Calculated properties

We ran r2SCAN+rVV10 on the reaction Si-H* + AlMe2(OiPr) → Si-AlMe(OiPr)* + CH4 (ligand exchange on a hydrogen-ended surface) on Si0.5Ge0.5(100)-(2×1), with one H on each dimer atom (1.22 nm² cell) (remark: one random arrangement of the alloy) and found that its length of the new Al-Si bond in the product is 2.45 Å.